Simulation summary

When CuIn₄GaS₈ [F4̄3m, No. 216] is calculated with DFT (LDA), the volume per atom is 20 Å3/atom.

When Cd2Mn2SeTe3 [P3m1] (+1.5% uniaxial strain along [1-100], other dimensions held) is calculated with DFT-PBE, the electronic DOS in a window of about ±0.2 eV centered on the Fermi energy is 0.283 states/eV per atom, the spin polarization ratio near the Fermi energy is 2.06 %, the largest on-site spin moment is 4.262 Bohr magnetons, the strain energy E_s is 1.042 meV/atom and the uniaxial stress (tension positive) is 0.912 GPa.

We ran DFT-PBE on MnBi [P63/mmc] (-0.75% biaxial strain in the (11-20) plane) and found that its volume per atom is 24 Å3/atom.

When GaAl₂N₃ [P3m1, No. 156] (17% unlike-species pairs, P3m1 ordering) is calculated with DFT (LDA), the E_rel (reference: P3m1 ordering, 33% unlike pairs) is -1.025 meV/atom.

When MgO [F4̄3m, No. 216] is calculated with DFT (LDA), the calculated band gap is 3.5 eV. Experiment gives MgO (phase not stated) a band gap of 7.8 eV (bulk value, approximate).

We ran PW91 on In₂PAs [R3̄m, No. 166] (remark: without LO-TO splitting) and found that its highest Γ-point phonon frequency is 193 cm⁻¹.

When LiMg₂ [P6₃/mmc, No. 194] (uniaxially strained by +1% along [0001]) is calculated with DFT-PBEsol (remark: doubtful), the electronic DOS in a window of about ±0.2 eV centered on the Fermi energy is 0.386 states/eV per atom.

We ran RPBE on HgMnS₂ [Cm, No. 8] and found that its electron effective mass m* is 0.18 m_e.

When CdZn5S3Se3 [Cm] is calculated with SevenNet-0 (machine-learned potential), the bulk elastic modulus is 60 GPa.

When Ta₃Mn₈Al [P3m1, No. 156] is calculated with DFT-PBE, the volume per atom is 13 Å3/atom.

When a two-dimensional structure of Sc₂Sb₂Se₃Te₃ is calculated with DFT-PBE (remark: doubtful), the ionization energy is 5.5 eV.

We ran MACE-MPA-0 (machine-learned potential) on BiRuO₃ [R3c, No. 161] (+2% equibiaxial strain in (0001)) and found that its volume per atom is 13 Å3/atom.

We ran Stillinger-Weber (force field) on Zn₃SeTe₂ [P6₃mc, No. 186] and found that its bulk elastic modulus is 69 GPa.

When SnSi₂O₆ [C222, No. 21] is calculated with PET-OMat-S (machine-learned potential), the volume per atom is 17 Å3/atom.

When a two-dimensional structure of BN (uniaxial strain of +1.2% parallel to the shortest primitive vector) is calculated with DFT-PBE (remark: without LO-TO splitting), the highest Γ-point phonon frequency is 1329 cm⁻¹.

When FeCl₂ [C2/m, No. 12] (-3% equibiaxial strain in (001)) is calculated with DFT-PBEsol (remark: not the ground state), the largest on-site spin moment is 3.331 Bohr magnetons. In experiments on unstrained FeCl2 (hexagonal, R-3m), the ordered moment is 4.4 μB (for Fe, neutron diffraction).